Simulation summary

Crystal	System	Method	Remark	Result
Sr$_{3}$Ti$_{2}$O$_{7}$:K,Ta (RP structure, 1 K_Sr and 1 Ta_Ti per 2 f.u.)	lowest arrangement found, stress-free, space group Amm2, the ideal Ruddlesden-Popper cell's axes a ≤ b	DFT (PBEsol)	the same calculation in r2SCAN+rVV10 missed its lab check; the cell is polar, so this may be a frozen ferroelectric's response; its symmetry isn't settled	soft-mode frequency along a 47 cm-1; soft-mode frequency along b 47 cm-1; soft-mode frequency along c 138 cm-1; soft-mode share of the ionic permittivity along a 0.10; soft-mode share of the ionic permittivity along b 0.10; soft-mode share of the ionic permittivity along c 0.10
W(110), with half a layer of O in threefold hollows (2×1)	reaction Hf(NMe2)4 → C8H23HfN4* + H* (by C-H scission, on the surface's metal atoms; Hf(NMe2)4 = tetrakis(dimethylamido)hafnium), 1.13 nm² cell, gas at 10 Pa	transition-state theory on r²SCAN+rVV10	this method missed its lab check on sticking probabilities; assumes that the H is carried off; the adsorbed molecule has a nearly broken bond; with estimated vibrations	log10 of the net rate per site in s⁻¹, ignoring competing reactions (150 °C) 4.1; log10 of the net rate per site in s⁻¹, ignoring competing reactions (250 °C) 4.1; log10 of the net rate per site in s⁻¹, ignoring competing reactions (350 °C) 4.0; log10 of the net rate per site in s⁻¹, ignoring competing reactions (450 °C) 4.0
gaseous Ru(acac)⁺	triplet, cation of: (acetylacetonato)ruthenium	B2GP-PLYP-D3(BJ)//ωB97X-D3(BJ)	-	electronic energy of the quintet relative to the triplet 0.39 eV
polar dissociation of an isolated LaOF molecule to LaF⁺ and O⁻ by electron impact	-	r²SCAN-D4//ωB97X-D3(BJ)	not checked against measurements	thermochemical threshold energy at 0 K 11.44 eV